A sheet of ordered W0.5Mo0.5Se2 (+0.75% uniaxial strain in its plane, at right angles to a shortest lattice vector) was studied in MACE-MPA-0 (machine-learned potential), where its frequency of the lowest Γ-point optical mode (negative values denote imaginary frequencies) equals 101.8 cm-1.